Crystal; System; Method; Result
gaseous HNEt2⁺; doublet, cation of: diethylamine; ωB97X-D3(BJ); "Hirshfeld charge on each CH3 group 0.13 e; Hirshfeld charge on each CH2 group 0.22 e; Hirshfeld charge on the NH group 0.30 e; lowest Hirshfeld spin population on one CH3 group 0.01; highest Hirshfeld spin population on one CH3 group 0.02; Hirshfeld spin population on each CH2 group 0.14"
gaseous PhNMe2; name: N,N-dimethylaniline; ωB97X-D3(BJ); "Hirshfeld charge on each CH3 group 0.09 e; Hirshfeld charge on the N atom -0.11 e; Hirshfeld charge on the C atom that bears no H 0.04 e; least positive Hirshfeld charge on one CH group -0.03 e; most positive Hirshfeld charge on one CH group 0.00 e"
gaseous Me2NNH2⁺; doublet, cation of: 1,1-dimethylhydrazine; ωB97X-D3(BJ); "Hirshfeld charge on each CH3 group 0.27 e; Hirshfeld charge on the N atom that bears no H 0.06 e; Hirshfeld charge on the NH2 group 0.39 e; Hirshfeld spin population on each CH3 group 0.07; Hirshfeld spin population on the N atom that bears no H 0.48; Hirshfeld spin population on the NH2 group 0.38"
gaseous n-C4H10; name: butane; ωB97X-D3(BJ); "Hirshfeld charge on each CH3 group 0.00 e; Hirshfeld charge on each CH2 group 0.00 e"
gaseous NEt2⁻; singlet, anion of: diethylaminyl radical; ωB97X-D3(BJ); "Hirshfeld charge on each CH3 group -0.12 e; Hirshfeld charge on each CH2 group -0.15 e; Hirshfeld charge on the N atom -0.46 e"
gaseous Me2S2⁻; doublet, anion of: dimethyl disulfide; ωB97X-D3(BJ); "Hirshfeld charge on each CH3 group -0.14 e; Hirshfeld charge on each S atom -0.36 e; Hirshfeld spin population on each CH3 group 0.04; lowest Hirshfeld spin population on one S atom 0.46; highest Hirshfeld spin population on one S atom 0.47"
gaseous tBuNHNH2; name: tert-butylhydrazine; ωB97X-D3(BJ); "Hirshfeld charge on each CH3 group 0.00 e; Hirshfeld charge on the C atom that bears no H 0.02 e; Hirshfeld charge on the NH group -0.06 e; Hirshfeld charge on the NH2 group 0.02 e"
gaseous acac; name: the neutral radical of the acetylacetonato ligand; ωB97X-D3(BJ); "Hirshfeld charge on each CH3 group 0.07 e; least positive Hirshfeld charge on one C atom that bears no H 0.13 e; most positive Hirshfeld charge on one C atom that bears no H 0.14 e; Hirshfeld charge on each O atom -0.23 e; Hirshfeld charge on the CH group 0.08 e; Hirshfeld spin population on each CH3 group 0.00"
gaseous Et2S; name: diethyl sulfide; ωB97X-D3(BJ); "Hirshfeld charge on each CH3 group 0.01 e; Hirshfeld charge on each CH2 group 0.02 e; Hirshfeld charge on the S atom -0.06 e"
gaseous tBu; name: tert-butyl radical; ωB97X-D3(BJ); "Hirshfeld charge on each CH3 group 0.01 e; Hirshfeld charge on the C atom that bears no H -0.02 e; Hirshfeld spin population on each CH3 group 0.12; Hirshfeld spin population on the C atom that bears no H 0.65"
gaseous i-C4H10; name: isobutane; ωB97X-D3(BJ); "Hirshfeld charge on each CH3 group 0.00 e; Hirshfeld charge on the CH group 0.00 e"
gaseous Me2S; name: dimethyl sulfide; ωB97X-D3(BJ); "Hirshfeld charge on each CH3 group 0.02 e; Hirshfeld charge on the S atom -0.04 e"
gaseous MeC≡CMe⁺; doublet, cation of: 2-butyne; ωB97X-D3(BJ); "Hirshfeld charge on each CH3 group 0.34 e; Hirshfeld charge on each C atom that bears no H 0.16 e; Hirshfeld spin population on each CH3 group 0.11; Hirshfeld spin population on each C atom that bears no H 0.39"
gaseous SiMe2(OSiMe3)2; name: octamethyltrisiloxane; ωB97X-D3(BJ); "Hirshfeld charge on each CH3 group -0.09 e; least positive Hirshfeld charge on one Si atom 0.45 e; most positive Hirshfeld charge on one Si atom 0.50 e; Hirshfeld charge on each O atom -0.36 e"
gaseous iPrCp⁻; singlet, anion of: isopropylcyclopentadienyl radical; ωB97X-D3(BJ); "Hirshfeld charge on each CH3 group -0.04 e; least positive Hirshfeld charge on one CH group -0.20 e; most positive Hirshfeld charge on one CH group -0.04 e; Hirshfeld charge on the C atom that bears no H -0.14 e"